- Ca2Cd6SiGe (space group P4mm), In substituting for Cd (next to 6 Cd, 1 Ge and 1 Si), 16.7% In: DFT (LDA) electronic density of states near the Fermi level (within about 0.4 eV) 0.364 states/eV per atom
- KNbO3 (space group P4mm), Rb substituting for K, 1 in 8: DFT-PBEsol energy of substitution 0.36 eV
- Zr3HfSe7S (space group C2, no. 5): PET-OMAD-S (machine-learned potential) Hill shear modulus 34.24 GPa, isotropic Young's modulus in the Voigt–Reuss–Hill (VRH) scheme 83.11 GPa, highest Γ-point phonon frequency of the simulation cell 313.9 1/cm, alloy formation enthalpy from the C222 parent compounds HfZr3S8 and HfZr3Se8 1.120 meV atom⁻¹, ν_H 0.214, speed of sound (longitudinal, polycrystalline) 4.023 km s⁻¹
- W2S3Se (space group P3m1), Te substituting for S (site 3 of 3), 1 in 12: optB88-vdW (remark: doubtful: it includes the strain energy of another functional's geometry) energy of substitution 1.80 eV
- Sb2O3 (space group Pccn), (001) surface, 10.8 Å film: DFT-PBEsol E_surf 0.80 J/m2
- MnNa2N2 (space group P-3m1, no. 164): DFT (LDA) electronic density of states near the Fermi level (within about 0.2 eV) 0.410 states/eV per atom, spin polarization around the Fermi energy 50.51 %, maximum atom-resolved spin moment 2.530 Bohr magnetons
- ordered AlSb0.5As0.5 (space group P-4m2, no. 115): GW (G0W0 from PBE) computed E_g 1.26 eV
- Ti2HfN3 (space group P-3m1, no. 164): DFT (LDA) electronic density of states near the Fermi level (within about 0.4 eV) 0.370 states/eV per atom
- SiGe2N4 (space group P2_1/m, no. 11): DFT-PBEsol cell parameter a 7.884 Å, lattice parameter b 3.024 Å, c-axis lattice parameter 7.916 Å
- AgCu (space group C2/m), (001) surface, 17.2 Å film: EAM (force field) E_surf 1.20 J/m2
- Ni3In2Sb2 (space group Cm): DFT-PBE cell parameter a 12.39 Å, lattice parameter b 4.069 Å, c-axis lattice parameter 5.291 Å, mass per unit volume 8.361 g/cm3, average nearest-neighbor distance ⟨d_NN⟩ 2.597 Å, conventional unit cell angle β 104.9 deg
- In2PSb (space group R3m), Cd substituting for In (next to 1 P and 3 Sb), 1 in 14: DFT-PBEsol cell parameter a 4.342 Å, c-axis lattice parameter 21.80 Å, avg. dopant–NN distance (4 neighbors) 2.678 Å, per-atom volume change ΔV/V_0 -0.685 %
- ZrNiAl (space group P-62m), (10-10) surface, 11.8 Å film: DFT-PBEsol E_surf 2.32 J/m2
- Ga3BNP3 (space group Amm2, no. 38): DFT-PBEsol cell parameter a 3.484 Å, lattice parameter b 7.087 Å, c-axis lattice parameter 10.05 Å, mass per unit volume 4.374 g/cm3, average nearest-neighbor distance ⟨d_NN⟩ 1.983 Å, average nearest-neighbor distance for gallium atoms 1.990 Å
- ZnHgSiSe4 (space group I-4, no. 82), neutral Hg monovacancy, 35 atoms/cell: r2SCAN+rVV10 maximum atom-resolved spin moment 0.145 Bohr magnetons
- LiAl3 (space group I4/mmm), (100) surface, 8.1 Å film: PET-MAD-S 1.6 (machine-learned potential) E_surf 0.98 J/m2
- CoAuAs2 (space group P-3m1, no. 164): DFT-PBE cell parameter a 3.846 Å, c-axis lattice parameter 5.327 Å, mass per unit volume 9.877 g/cm3, average nearest-neighbor distance ⟨d_NN⟩ 2.489 Å, min. internuclear distance 2.431 Å
- zincblende GaN, Ge substituting for Ga, 1 out of 16: WC (remark: doubtful) energy of substitution 1.62 eV
- ScGaN2 (space group C2): PET-OMat-S+D3(BJ) (machine-learned potential) formation energy from the elements -1.11 eV/atom
- Co(111) surface (space group Fm-3m, no. 225), d_slab = 10.2 Å: DFT-PBE E_vac − E_F 5.04 eV; vs experimental value: Co (fcc, Fm-3m): work function 5 eV
- GaIn2LuO6 (space group R3, no. 146), N substituting for O (site 1 of 2), 1 out of 24: DFT-PBE total spin moment per cell 1 Bohr magnetons, maximum atom-resolved spin moment 0.586 Bohr magnetons
- Janus SnSSe (space group P3m1), sheet, 1 layer: HSE06@PBE (remark: doubtful) electron affinity χ 5.13 eV
- HfGeO4 (space group Cmmm), neutral Ge-on-Hf antisite, under -0.8% of biaxial strain in the (010) plane (on the ordered crystal's own axes), 24-atom cell: DFT-PBEsol average outward breathing displacement of the defect's nearest neighbours -0.106 Å, maximum host-atom displacement 0.143 Å
- ScCl3 (space group R-3), under +1.5% of biaxial strain in the (0001) plane: r2SCANh computed widest band gap in the vicinity of the Fermi level 4.961 eV, computed energy separation between the highest filled and lowest empty states 4.961 eV
- monoclinic GeAs, 2D sheet, N = 2 layers: rev-vdW-DF2 (remark: doubtful) cleavage energy E_cl 0.44 J/m2
- GaAl3Sb2As2 (space group Cmm2, no. 35): PET-OMAD-S (machine-learned potential) formation energy from the elements -0.23 eV/atom
- In2GaAs2Sb (space group Imm2), (010) surface, 13.1 Å film: DFT-PBE computed minimum direct band gap 0.463 eV
- ordered Cd0.5Zn0.5Se (space group Pmc2_1, no. 26): PET-OMat-S (machine-learned potential) bulk modulus K 50 GPa
- TiHfZr2Ge4Si4 (space group C2, no. 5): vdW-DF-C09 (remark: doubtful: it includes the strain energy of another functional's geometry) alloy formation enthalpy from the C2 parent compounds ZrTiGe2Si2 and ZrHfGe2Si2 0.643 meV atom⁻¹
- Ni5Zr (space group F-43m, no. 216), neutral Ni monovacancy (6-fold site), 24 atoms/cell: DFT-r2SCAN total spin moment per cell 5.901 Bohr magnetons, maximum atom-resolved spin moment 0.629 Bohr magnetons
- ordered AlP0.5As0.5 (space group P3m1, no. 156), N substituting for P (site 1 of 3), 1 out of 12: DFT-PBEsol computed widest band gap in the vicinity of the Fermi level 0.538 eV, computed energy separation between the highest filled and lowest empty states 0.538 eV
- SnS2(001) surface (space group Fd-3m, no. 227), d_slab = 10.6 Å: HSE06@PBE computed E_g 1.74 eV; vs experimental value: bulk SnS2 (hexagonal, P-3m1): band gap 2.3 eV